crystal	case	method	remark	result
the reaction Ir(EtCp)(CO)2* → Ir(EtCp)(CO)* + CO* on Ir(111) precovered with 1.9 (EtCp) per nm²	1.61 nm² cell	harmonic transition-state theory on r2SCAN+rVV10//rev-vdW-DF2	the same calculation in rev-vdW-DF2 missed its lab check on clean surfaces' barriers; an adsorbate's ring lies on the surface, and has nearly left its metal; may be too fast, as any rise to the separated fragments isn't counted	log10 of the rate constant of the forward reaction in s⁻¹ at 200 °C 9.7; log10 of the rate constant of the forward reaction in s⁻¹ at 300 °C 10.4; log10 of the rate constant of the forward reaction in s⁻¹ at 400 °C 10.8
the reaction N2H4* → NH2NH* + H* on Mo(321) precovered with 1.2 PhEt per nm²	1.67 nm² cell, PhEt: ethylbenzene	harmonic transition-state theory on RPBE//rev-vdW-DF2	-	log10 of the rate constant of the forward reaction in s⁻¹ at 200 °C 8.4; log10 of the rate constant of the forward reaction in s⁻¹ at 300 °C 9.2; log10 of the rate constant of the forward reaction in s⁻¹ at 400 °C 9.8; log10 of the reverse rate coefficient in s⁻¹ per surface site at 300 °C, for unit coverages of the reacting species -1.1
the reaction CH3NH* → CH3N* + H* on Al/Ru-terminated RuAl(110)	-	harmonic transition-state theory on optB88-vdW//rev-vdW-DF2	the same calculation in rev-vdW-DF2 missed its lab check on barriers	log10 of the rate constant of the forward reaction in s⁻¹ at 200 °C 7.9; log10 of the rate constant of the forward reaction in s⁻¹ at 300 °C 8.9; log10 of the rate constant of the forward reaction in s⁻¹ at 400 °C 9.5; log10 of the reverse rate coefficient in s⁻¹ per surface site at 300 °C, for unit coverages of the reacting species 0.9
reaction Cu(Me-amd)* → Cu(CH3NC(CH3)NCH2)* + H* on Al-terminated θ-CuAl2(001) precovered with 15.7 Al per nm²	1.46 nm² cell, Me-amd: N,N'-dimethylacetamidinate	harmonic transition-state theory on optB88-vdW//rev-vdW-DF2	the same calculation in rev-vdW-DF2 missed its lab check on clean surfaces' barriers; the surface itself rearranges; an adsorbed state may be short-lived; no saddle was found on the path; may be too fast, as any rise to the separated fragments isn't counted	log10 of the rate constant of the forward reaction in s⁻¹ at 200 °C -0.9; log10 of the rate constant of the forward reaction in s⁻¹ at 300 °C 1.6; log10 of the rate constant of the forward reaction in s⁻¹ at 400 °C 3.4
the reaction H2O2* → 2 OH* on Rh(111) precovered with 6.0 Cl per nm²	1.01 nm² cell	harmonic transition-state theory on optB88-vdW//rev-vdW-DF2	the same calculation in rev-vdW-DF2 missed its lab check on clean surfaces' barriers; an adsorbed state may be short-lived; the saddle has no imaginary mode on a rigid slab; the saddle is mainly another motion than the bond's breaking	log10 of the rate constant of the forward reaction in s⁻¹ at 200 °C 10.5; log10 of the rate constant of the forward reaction in s⁻¹ at 300 °C 10.6; log10 of the rate constant of the forward reaction in s⁻¹ at 400 °C 10.7
reaction Ru(acac)2(CO)2* → Ru(CH3C(O)CHC(CH2)O)(acac)(CO)2* + H* on Ru(10-15) precovered with 8.9 H per nm²	1.69 nm² cell, acac: acetylacetonate	harmonic transition-state theory on optB88-vdW//rev-vdW-DF2	the same calculation in rev-vdW-DF2 missed its lab check on clean surfaces' barriers; may be too fast, as any rise to the separated fragments isn't counted	log10 of the rate constant of the forward reaction in s⁻¹ at 200 °C 5.2; log10 of the rate constant of the forward reaction in s⁻¹ at 300 °C 6.4; log10 of the rate constant of the forward reaction in s⁻¹ at 400 °C 7.2
*CH2CHNCH → *CHCHNCH + *H on NiAl(100) (Al-terminated)	-	harmonic transition-state theory on RPBE//rev-vdW-DF2	-	log10 of the rate constant of the forward reaction in s⁻¹ at 200 °C 6.3; log10 of the rate constant of the forward reaction in s⁻¹ at 300 °C 7.6; log10 of the rate constant of the forward reaction in s⁻¹ at 400 °C 8.4; log10 of the reverse rate coefficient in s⁻¹ per surface site at 300 °C, for unit coverages of the reacting species 3.9
bond scission in adsorbed CH3NC yielding CH2NC* + H* on the Si/Ti-terminated (131) plane of the C54 polymorph of TiSi2 (Miller indices for a < b < c)	-	harmonic transition-state theory on r2SCAN+rVV10//rev-vdW-DF2	the same calculation in rev-vdW-DF2 missed its lab check on barriers	log10 of the rate constant of the forward reaction in s⁻¹ at 200 °C 4.4; log10 of the rate constant of the forward reaction in s⁻¹ at 300 °C 5.7; log10 of the rate constant of the forward reaction in s⁻¹ at 400 °C 6.7; log10 of the reverse rate coefficient in s⁻¹ per surface site at 300 °C, for unit coverages of the reacting species 9.9
the reaction Hf(cyclo[CCHCHCHCH])Cp(NH)Cl* → HfCp(NH)Cl* + cyclo[CCHCHCHCH]* on Hf/N-terminated HfN(100)	-	harmonic transition-state theory on rev-vdW-DF2	this method missed its lab check on barriers; DFT didn't follow the whole path	log10 of the rate constant of the forward reaction in s⁻¹ at 200 °C 2.5; log10 of the rate constant of the forward reaction in s⁻¹ at 300 °C 4.1; log10 of the rate constant of the forward reaction in s⁻¹ at 400 °C 5.3; log10 of the reverse rate coefficient in s⁻¹ per surface site at 300 °C, for unit coverages of the reacting species 6.4
the reaction SiI2N(C(CH3)(NCH3))(CH3)* → SiIN(C(CH3)(NCH3))(CH3)* + I* on Co/Si-terminated CoSi2(110)	-	harmonic transition-state theory on r2SCAN+rVV10//rev-vdW-DF2	the same calculation in rev-vdW-DF2 missed its lab check on barriers	log10 of the rate constant of the forward reaction in s⁻¹ at 200 °C 10.9; log10 of the rate constant of the forward reaction in s⁻¹ at 300 °C 11.1; log10 of the rate constant of the forward reaction in s⁻¹ at 400 °C 11.3; log10 of the reverse rate coefficient in s⁻¹ per surface site at 300 °C, for unit coverages of the reacting species 8.2
the reaction Al(CH3CH(CH2)CH3)2(Cp)* → Al(CH3CH(CH2)CH3)(Cp)* + CH3CH(CH2)CH3* on Al-terminated Ni2Al3(10-11)	-	harmonic transition-state theory on rev-vdW-DF2	this method missed its lab check on barriers; an adsorbate's ring lies on the surface, and has nearly left its metal	log10 of the rate constant of the forward reaction in s⁻¹ at 200 °C 7.6; log10 of the rate constant of the forward reaction in s⁻¹ at 300 °C 8.4; log10 of the rate constant of the forward reaction in s⁻¹ at 400 °C 9.0
WCl6* + AlH3* → WCl5* + AlH3Cl* on W(110)	-	harmonic transition-state theory on r2SCAN+rVV10//rev-vdW-DF2	the same calculation in rev-vdW-DF2 missed its lab check on barriers; close to its periodic image, so may depend on the cell's size; the path may rise further; only an estimate, as no saddle converged; further bonds break past the saddle	log10 k_fwd (s⁻¹ per site, unit coverages) at 200 °C 6.6; log10 k_fwd (s⁻¹ per site, unit coverages) at 300 °C 7.4; log10 k_fwd (s⁻¹ per site, unit coverages) at 400 °C 7.9; log10 of the reverse rate coefficient in s⁻¹ per surface site at 300 °C, for unit coverages of the reacting species -27.5